Computed values

Compound  Symmetry  Theory  Mean atomic volume [Å^3/atom]
tetragonal Co4Nb4Ge7  I4/mmm, No. 139  GGA-PBE  14.4